Compound & Space group & System & Theory & Remark & Result \\
\hline
disilver trioxide & Fdd2, No. 43 & -1% uniaxial strain along [001] & DFT-PBEsol & - & hole mass (harmonic mean over directions) 2.719 m_e; energy relative to the unstrained cell 0.170 meV/atom; uniaxial stress, positive in tension -0.383 GPa \\
ZrHfCl8 & P2, No. 3 & - & DFT (LDA) & doubtful & hole mass (harmonic mean over directions) 1.861 m_e \\
SnCs2GeI6 & P4/m, No. 83 & - & PBE+D3(BJ) & doubtful: the gap is so narrow that the bands may be inverted & hole mass (harmonic mean over directions) 0.044 m_e \\
In2Ga3P5 & R3m & - & AM05 & - & hole mass (harmonic mean over directions) 0.222 m_e \\
PbZrCa2O6 & P4/mmm, No. 123 & - & DFT-PBE & doubtful & hole mass (harmonic mean over directions) 1.264 m_e \\
YSc3B2N6 & Cm, No. 8 & -3% biaxial strain in the (100) plane & DFT (LDA) & doubtful & hole mass (harmonic mean over directions) 1.447 m_e \\
ideal β-cristobalite silicon dioxide & - & at 1.5 GPa & GLLB-SC & doubtful & hole mass (harmonic mean over directions) 1.705 m_e \\
Al2SeS & P63mc, No. 186 & - & PBE+D3(BJ) & - & hole mass (harmonic mean over directions) 0.512 m_e; shear modulus (Hill average) 19.40 GPa; Young's modulus (Hill average) 48.57 GPa; elastic constant C11 101.2 GPa; elastic constant C12 26.98 GPa \\
AlLuLaScO6 & R3, No. 146 & - & DFT (r2SCAN) & doubtful & hole mass (harmonic mean over directions) 1.782 m_e \\
ZrGeSi2O8 & P3, No. 143 & - & GLLB-SC & doubtful & hole mass (harmonic mean over directions) 3.441 m_e \\
In4AlP2As3 & C2 & - & DFT-PBEsol & - & hole mass (harmonic mean over directions) 0.085 m_e \\
AlLiNCl & R3m, No. 160 & - & DFT (LDA) & doubtful & hole mass (harmonic mean over directions) 1.100 m_e \\
alpha-silicon nitride & P31c, No. 159 & +0.5% biaxial strain in the (0001) plane & DFT-PBEsol & - & hole mass (harmonic mean over directions) 1.364 m_e \\
Mo3WTe8 & Pmm2, No. 25 & -1.6% biaxial strain in the (010) plane & rev-vdW-DF2 & - & hole mass (harmonic mean over directions) 0.673 m_e; energy relative to the unstrained cell 6.513 meV/atom; mean in-plane stress, positive in tension -2.567 GPa \\
SnO & Pmn21 & - & LDA (VWN) & - & hole mass (harmonic mean over directions) 0.745 m_e \\
wurtzite magnesia & - & at 1.5 GPa & PBEsol+D3 & - & hole mass (harmonic mean over directions) 0.840 m_e \\
In4P3As & Cm, No. 8 & +1% biaxial strain in the (001) plane & DFT-PBEsol & doubtful: the gap is so narrow that the bands may be inverted & hole mass (harmonic mean over directions) 0.072 m_e \\
GaInCu2O4 & P-3m1, No. 164 & - & DFT-PBEsol & doubtful & hole mass (harmonic mean over directions) 2.923 m_e; elastic constant C13 111.0 GPa \\
TlKCl2 & P-3m1, No. 164 & - & PW91 & - & hole mass (harmonic mean over directions) 1.231 m_e \\
Cu2AlGaO4 & P-31m & - & DFT-PBEsol & doubtful & hole mass (harmonic mean over directions) 4.029 m_e \\
InSc4YN6 & Cm, No. 8 & -1.5% uniaxial strain along [010] & DFT (r2SCAN) & - & hole mass (harmonic mean over directions) 0.415 m_e; energy relative to the unstrained cell 2.854 meV/atom; uniaxial stress, positive in tension -4.902 GPa \\
HZO & Pc, No. 7 & +2.25% biaxial strain in the (010) plane, other dimensions held & DFT-PBE & - & hole mass (harmonic mean over directions) 1.868 m_e; energy relative to the unstrained cell 17.01 meV/atom; mean in-plane stress, positive in tension 10.64 GPa \\
SnTiSr2O6 & P4/m, No. 83 & -0.75% biaxial strain in the (110) plane & DFT-PBE & - & hole mass (harmonic mean over directions) 1.132 m_e; energy relative to the unstrained cell 1.654 meV/atom; mean in-plane stress, positive in tension -2.505 GPa \\
GaInN2 & Cm, No. 8 & -3% uniaxial strain along [001] & DFT-PBEsol & - & hole mass (harmonic mean over directions) 0.182 m_e; energy relative to the unstrained cell 7.731 meV/atom; uniaxial stress, positive in tension -5.975 GPa \\
GeSi7C8 & R3m, No. 160 & -2% uniaxial strain along [0001] & GFN1-xTB (tight binding) & - & hole mass (harmonic mean over directions) 0.779 m_e \\
SnZn2SiO6 & R3, No. 146 & - & LDA (VWN) & - & hole mass (harmonic mean over directions) 2.108 m_e \\
Zr2AlKO6 & P4/mmm, No. 123 & - & SCAN & doubtful & hole mass (harmonic mean over directions) 1.928 m_e \\
Zr2SSe3 & - & nanosheet & DFT-PBEsol & doubtful & hole mass (harmonic mean over directions) 1.307 m_e \\
Cd5S3Se2 & I-4m2, No. 119 & - & DFT-PBEsol & - & hole mass (harmonic mean over directions) 0.224 m_e \\
K2NiF4-type strontium orthostannate & I4/mmm, No. 139 & +2.4% biaxial strain in the (100) plane, other dimensions held & DFT-PBEsol & - & hole mass (harmonic mean over directions) 1.355 m_e; mean in-plane stress, positive in tension 6.492 GPa \\
GaInO3 & Cm, No. 8 & +1.5% uniaxial strain along [010], other dimensions held & DFT-PBEsol & doubtful & hole mass (harmonic mean over directions) 3.663 m_e \\
Si2GeO6 & C222, No. 21 & +2% uniaxial strain along [100] & PBEsol+D3 & doubtful & hole mass (harmonic mean over directions) 2.671 m_e \\